Calculated properties

| crystal | space group | system | method | remark | result |
|---|---|---|---|---|---|
| orthorhombic Ca3InP3 | Pnma | La-on-Ca substitution, site 4c at 0.07 0.25 0.1 | HSE | - | transition level above valence band (+1/0) 1.66 eV; transition level below conduction band (+1/0) 0.01 eV |
| orthorhombic ammonium beryllium phosphate(100) | Pna2_1 | terminated by a half-occupied layer of H, with a half-occupied layer of N2H4O2, a half-occupied layer of H and Be beneath, from the bulk band edges | r²SCAN | - | ionization potential 5.95 eV |
| trigonal BiSnSbO6 | P312 | Ni-on-Sn substitution | r2SCAN with HSE06 band edges | further charges may be stable | transition level above valence band (0/-1) 1.22 eV; transition level below conduction band (0/-1) 2.23 eV; transition level above valence band (-1/-2) 1.38 eV; transition level below conduction band (-1/-2) 2.07 eV |
| orthorhombic calcium orthostannate | Pbam | Nd-on-Ca substitution | HSE | 4f levels left out | transition level above valence band (+1/0) 4.50 eV; transition level below conduction band (+1/0) 0.04 eV |
| monoclinic FeNb2Se6 | C2/m | - | r2SCAN+rVV10 | - | volume 22.0 Å³ per atom |
| 2H-tungsten disulphide | P6_3/mmc | defect pair of a Cl-on-S substitution and a S vacancy | r²SCAN | - | binding energy (positive if they attract) (Cl_S(+1) + v_S(0) → Cl_S–v_S(+1)) 0.06 eV; binding energy (positive if they attract) (Cl_S(+1) + v_S(-1) → Cl_S–v_S(0)) 0.62 eV; binding energy (positive if they attract) (Cl_S(0) + v_S(-1) → Cl_S–v_S(-1)) 0.54 eV |
| In0.25Ga0.75Se | P-6m2 | random alloy | HSE | - | computed band gap with spin-orbit coupling 1.60 eV; computed gap bowing 0.28 eV |
| Bi2Mo3O12 | P21/c | Nb on Mo's site, site 4e at 0.42 0.65 0.11 | HSE | - | transition level above valence band (+2/+1) 0.84 eV; transition level below conduction band (+2/+1) 2.84 eV; transition level above valence band (+1/-1) 0.85 eV; transition level below conduction band (+1/-1) 2.84 eV |
| Sr2ZnWO6 | P21/c | F on O's site, site 4e at 0.31 0.24 0.03 | r2SCAN with HSE06 band edges | further charges may be stable; The perfect crystal gains by a distortion that a defect or a carrier set off in another calculation, so it is probably unstable at 0 K, and these numbers are for the undistorted form | unpaired electrons (charge +1) 0.00; unpaired electrons (charge 0) 1 |
| rhombohedral Ba2MgC6O6N6(01-12) | R-3 | terminated by O (out of CO), with Ba, C (out of CO) and N beneath, from the bulk band edges | r²SCAN | - | electron affinity 1.69 eV |
| tetragonal InAlP2(101) | I-42d | terminated by a half-occupied layer of P, with In beneath, from the bulk band edges | HSE | - | ionization potential 5.55 eV |
| zinc(II) selenide | - | defect pair of a Cl-on-Se substitution and a N-on-Se substitution | HSE | - | binding energy (positive if they attract) (Fermi level at the valence band's top) 0.49 eV; binding energy (positive if they attract) (Fermi level at mid-gap) 0.49 eV; binding energy (positive if they attract) (Fermi level at the conduction band's bottom) 0.49 eV; binding energy (positive if they attract) (between neutral defects) 2.91 eV |
| orthorhombic HgZn3Te4 | Pmn2_1 | Li-on-Hg substitution, in the growth that favours it most | r2SCAN+rVV10 with HSE06 band edges | - | formation energy with Fermi level in mid gap -0.12 eV |
| 4H-silicon carbide | - | defect pair of an Al-on-Si substitution and a N-on-C substitution | r²SCAN | - | binding energy (positive if they attract) (Al_Si(-1) + N_C(+1) → Al_Si–N_C(0)) 1.05 eV |
| α-magnesium sesquicarbide | - | H interstitial, in the growth that favours it most | r2SCAN with HSE06 band edges | - | formation energy with Fermi level at valence band top (charge +1) 0.30 eV; formation energy with Fermi level at valence band top (charge 0) 1.74 eV; formation energy with Fermi level at valence band top (charge -1) 3.39 eV |
| MgTa2O6 | Pbcn | Al on Mg's site, in the growth that favours it most | r2SCAN with HSE06 band edges | further charges may be stable | formation energy with Fermi level in mid gap -1.21 eV |